First-principles data

HSE06@PBE gives monoclinic Al4 As1 P1 Sb2 (Pm, monoclinic) a calculated smallest direct gap of 1.405 eV.
LDA gives a freestanding sheet of Re1 S4 W1 (-1% in-plane uniaxial strain perpendicular to the shortest lattice vector) a work function of 4.55 eV.
PET-OMat-S (machine-learned potential) gives orthorhombic B4 Cr3 Ga1 (Pmmm, orthorhombic) (remark: without LO-TO splitting) a top optical phonon of 908 cm-1.
GLLB-SC gives SnSi5Ge6 (Pmm2) a mean electron mass of 0.27 m_e.
GGA-PBEsol predicts that RuFe2Ni (P4/mmm) (+3% uniaxial strain along [001]) has a calculated band gap of 0.00 eV.
GGA-PBEsol predicts that monoclinic Al5 Co2 Cu1 (Pm, monoclinic) has a mean distance from the Co site to its 13 nearest neighbours of 2.661 Å.
rigid-ion Morse (force field) gives rhombohedral ordered Mg₀.₅Zn₀.₅O (R3̄m, rhombohedral) (uniaxial strain ε = -2% along [0001]) an energy relative to the unstrained cell of 3.259 meV/atom and a uniaxial stress, positive in tension of -5.552 GPa.
PET-MAD-S 1.6 (machine-learned potential) predicts that tetragonal Ba2 I1 Sb1 (P4/mmm, tetragonal) has an energy of formation of -1.68 eV/atom.